[r²SCAN+rVV10] AgGaIBr3 (P1): shear modulus = 4.7 GPa, Young's modulus = 12.5 GPa, Poisson ratio = 0.34, density = 4.57 g/cm³, hydrostatic bulk modulus = 12.5 GPa, universal anisotropy index = 2.4
[r2SCAN] Ca2Rh2Zn (Immm, orthorhombic): field gradient Vzz (Zn) = 9.09 ×10²¹ V/m², field gradient's asymmetry (Zn) = 0.48, quadrupole coupling size (Zn) = 26.8 MHz, highest NQR line (Zn) = 7.72 MHz
[r2SCAN] NO2Zr5 (C2/c, monoclinic): elastic constant (C46) = 6.1 GPa
[r²SCAN+U] Cu5Mn2O18P4 (C2, monoclinic): energy of formation = -1.87 eV per atom
[r2SCAN] In2Mg8Pd (Immm, orthorhombic): colour CIELAB (L*) = 90, colour CIELAB (a*) = 0.00, colour CIELAB (b*) = -1, colour CIELAB (C*) = 1
[r²SCAN+rVV10] C13H22O4 (P-1, triclinic): distance to the next valence band = 0.09 eV
[r2SCAN] Am2O2Se (P-3m1, trigonal): field gradient Vzz (O) = -0.69 ×10²¹ V/m², field gradient's asymmetry (O) = 0.00, quadrupole coupling size (O) = 0.428 MHz, highest NQR line (O) = 0.128 MHz, field gradient Vzz (Se) = 8.59 ×10²¹ V/m², field gradient's asymmetry (Se) = 0.00
[r2SCAN] Ni4Zn3Ga2 (C2/m): width of hyperbolic range = 0.00 eV, mean interband ε2 from 800 to 2500 nm = 25
[r2SCAN] CuO8SmW2 (P-1, triclinic): elastic constant (C11) = 230 GPa, elastic constant (C12) = 95.5 GPa, elastic constant (C13) = 87.6 GPa, elastic constant (C22) = 171 GPa, elastic constant (C23) = 50.8 GPa, elastic constant (C33) = 136 GPa
[r2SCAN] AuLaPdSn2 (I-4m2, tetragonal): absorption of a small sphere in water (400 to 700 nm) = 19 μm²/μm³, absorption of a small sphere in water (700 to 1350 nm) = 7.6 μm²/μm³
[r2SCAN] Pd2SnSr (Pnma, orthorhombic): mean Bader charge (Sr) = 1.40 e, mean Bader charge (Pd) = -0.78 e, mean Bader charge (Sn) = 0.16 e
[r²SCAN+rVV10] Tl2HfI2Cl4 (C2/m): hole mass (along c) = 0.41 m_e, hole mass (along b) = 4.5 m_e, hole mass (normal to the bc plane) = 6.3 m_e